First-principles data

Formula & Symmetry & Method & Result \\
\hline
V8Ga2Al & C2/m & r2SCAN meta-GGA & elastic stiffness constant C46 28.6 GPa \\
Ca4ZnSn2 & R-3m & HSE06 hybrid DFT & theoretical band gap with SOC 0.00 eV \\
TlAgZrTeSeS & P21/m, No. 11 & r2SCAN+rVV10 & C_abs/V of a small sphere in water (400–700 nm) 8.0 μm²/μm³; C_abs/V of a small sphere in water (700–1350 nm) 0.97 μm²/μm³ \\
CsCrGeTe3 & P21/m, No. 11 & r2SCAN+rVV10 & absolute value of the spin moment μS at the Cr site (SOC included) 3.17 μ_B; net spin moment μS from a spin-orbit calculation 3.01 μB per formula unit \\
RbMo(SO4)2 & P-3, No. 147 & r2SCAN+U & magnitude of e²qQ/h at the Mo site 1.26 MHz; highest Mo NQR frequency 0.379 MHz; principal EFG component Vzz at the S site -3.31 ×10²¹ V/m²; asymmetry parameter η of the S EFG tensor 0.00; magnitude of e²qQ/h at the S site 5.56 MHz; highest S NQR frequency 2.78 MHz \\
BaBiAuSe3 & P21/m, No. 11 & HSE06 hybrid DFT & theoretical band gap 1.23 eV \\
CaRhGe & P4/nmm & r2SCAN meta-GGA & imaginary part of the interband dielectric function at 0.5 eV 15; imaginary part of the interband dielectric function at 0.75 eV 17; imaginary part of the interband dielectric function at 1 eV 23; imaginary part of the interband dielectric function at 1.25 eV 20; imaginary part of the interband dielectric function at 1.5 eV 16; imaginary part of the interband dielectric function at 2 eV 17 \\
Sc4BSe3 & Cmmm, No. 65 & r2SCAN meta-GGA & mean Bader atomic volume of scandium 11.1 Å3; mean Bader atomic volume of boron 23.0 Å3; mean Bader atomic volume of selenium 28.6 Å3 \\
Mo2Fe3Ge & R-3m, No. 166 & r2SCAN meta-GGA & bulk modulus K 206 GPa \\
La8Co2S & C2/m & r2SCAN meta-GGA & electron occupation of the 5d subshell per lanthanum atom 2.3; mean energy of the filled lanthanum 5d states measured from the Fermi level -1.30 eV; electron occupation of the 4f subshell per lanthanum atom 0.1; mean energy of the filled lanthanum 4f states measured from the Fermi level -1.11 eV; electron occupation of the 3d subshell per cobalt atom 7.9; mean energy of the filled cobalt 3d states measured from the Fermi level -1.53 eV \\
C6H8Cl2N2Pd & P2/c & r2SCAN+rVV10 & electron occupation of the 2p subshell per nitrogen atom 4.0; nitrogen 2p band centre (filled states only, valence band top at zero) -7.18 eV; electron occupation of the 1s subshell per hydrogen atom 0.6; hydrogen 1s band centre (filled states only, valence band top at zero) -7.02 eV; electron occupation of the 4d subshell per palladium atom 8.7; palladium 4d band centre (filled states only, valence band top at zero) -2.36 eV \\
Ga3AsTe3 & Cm, No. 8 & r2SCAN+rVV10 & mean energy of the filled arsenic 4p states measured from the Fermi level -3.98 eV; electron occupation of the 5s subshell per tellurium atom 1.7; mean energy of the filled tellurium 5s states measured from the Fermi level -11.63 eV; electron occupation of the 5p subshell per tellurium atom 4.2; mean energy of the filled tellurium 5p states measured from the Fermi level -3.25 eV \\
Rb2LiBS3 & C2 & r2SCAN+rVV10 & electron occupation of the 4p subshell per rubidium atom 6.0; rubidium 4p band centre (filled states only, valence band top at zero) -10.35 eV; electron occupation of the 2p subshell per boron atom 2.3; electron occupation of the 3p subshell per sulfur atom 4.9; sulfur 3p band centre (filled states only, valence band top at zero) -1.75 eV \\
NaInF3 & C2/m, No. 12 & r2SCAN meta-GGA & mean Bader atomic volume of sodium 8.4 Å3; mean Bader atomic volume of indium 17.1 Å3; mean Bader atomic volume of fluorine 16.5 Å3 \\
CaMgIn2 & P4/mmm, No. 123 & r2SCAN meta-GGA & unscreened Drude plasma energy 6.45 eV; minimum unscreened ħω_p over polarizations 4.54 eV; lowest bulk plasmon energy 11.32 eV; plasmonic quality factor −ε1/ε2 at 633 nm 1.1; solar-weighted absorptance of an optically thick sample 27 %; VLT (10 nm film) 34 % \\
Mg2NiIn2 & I41/amd, No. 141 & r2SCAN meta-GGA & wavelength of the reflectance dip 390 nm; reflectance at the dip 63 % \\
CrPoO2 & R-3m, No. 166 & r2SCAN+U & mean atomic volume 14.7 Å3/atom \\
Mn3FeN & Cmmm & r2SCAN meta-GGA & closest Mn–N contact distance 1.93 Å; minimum Fe–Fe interatomic distance 2.63 Å \\
Ti4V & P-1, No. 2 & r2SCAN meta-GGA & relative change in magnetic moment per unit volumetric strain, (dM/M)/(dV/V) 3.85; hydrostatic bulk modulus 110 GPa \\
Fr2HgSe & Fm-3m, No. 225 & r2SCAN+rVV10 & closest Fr–Hg contact distance 3.74 Å; closest Fr–Se contact distance 3.74 Å \\
CoPaTe2 & R3m & HSE06 hybrid DFT & theoretical direct gap Eg^dir 1.18 eV \\
La2IrAgIn & P21/m, No. 11 & r2SCAN meta-GGA & electron occupation of the 4d subshell per silver atom 9.7; mean energy of the filled silver 4d states measured from the Fermi level -5.08 eV; electron occupation of the 5s subshell per indium atom 1.2; mean energy of the filled indium 5s states measured from the Fermi level -5.70 eV; electron occupation of the 5p subshell per indium atom 2.2; mean energy of the filled indium 5p states measured from the Fermi level -2.50 eV \\
Y2RuIrIn & Imm2 & r2SCAN meta-GGA & imaginary part of the interband dielectric function at 3 eV 15; imaginary part of the interband dielectric function at 5 eV 7.0 \\
CaMg6Ag6 & Immm, No. 71 & r2SCAN meta-GGA & unscreened plasma frequency 5.74 eV; Fermi velocity vF (rms) 7.88 ×10⁵ m/s; resistivity–mean free path product (ρλ) 12.8 ×10⁻¹⁶ Ω m²; min. plasma freq. 5.41 eV; Drude plasma energy (maximum over directions) 6.28 eV; best-axis ρλ 11.0 ×10⁻¹⁶ Ω m² \\